| Formula | Space group | Method | Atomic volume [Å³ per atom] |
|---|---|---|---|
| BaSb$_2$Zr | R$\bar{3}$m, no. 166 | r²SCAN+rVV10 | 32 |
| Br$_5$K$_2$Mn | I4mm, no. 107 | r²SCAN+U+rVV10 | 33 |
| LiUSb2S6 | P21/c | r²SCAN+rVV10 | 24 |
| InLa$_8$Zn$_2$ | C2/m, no. 12 | r²SCAN | 32 |
| Mg2NiRhSb2 | Ibam | r²SCAN | 19 |
| Ba$_2$N$_4$Os | P2$_1$/m, no. 11 | r²SCAN | 20 |
| CdH$_2$O$_8$Se$_2$ | P2$_1$/c, no. 14 | r²SCAN | 14 |
| GaZr4N2S | P-6m2 | r²SCAN | 16 |
| Li2TlCuCl4 | Cmcm | r²SCAN | 21 |
| Cs$_2$SeTe$_3$Y$_2$ | P3m1, no. 156 | r²SCAN+rVV10 | 37 |
| BaCo$_2$P$_2$ | I4/mmm, no. 139 | r²SCAN | 18 |
| Cl$_6$Cs$_2$NpRb | P2$_1$/c, no. 14 | r²SCAN+rVV10 | 37 |
| Co$_2$Hf$_3$Zr$_4$ | C2/m, no. 12 | r²SCAN | 21 |
| GaGe$_3$Ni$_{12}$ | P4/mmm, no. 123 | r²SCAN | 11 |
| Co$_2$Se$_6$Ta$_9$ | P$\bar{6}$2m, no. 189 | r²SCAN | 19 |
| Y2HfIr3 | P4/mmm | r²SCAN | 19 |
| HoCuGe | P63mc | r²SCAN | 18 |
| InNi$_5$Zn$_4$ | P4/mmm, no. 123 | r²SCAN | 12 |
| CsP$_2$S$_7$Sc | C2, no. 5 | r²SCAN+rVV10 | 26 |
| B$_2$Nb$_5$S$_2$ | Cmce, no. 64 | r²SCAN | 14 |
| Fe$_5$Ga$_7$Zr | Imm2, no. 44 | r²SCAN | 14 |
| YRhH3 | Cmcm | r²SCAN | 10 |
| C$_{14}$H$_{12}$F$_3$NO$_4$ | P$\bar{1}$, no. 2 | r²SCAN+rVV10 | 10 |
| MoGa5 | R-3c | r²SCAN | 16 |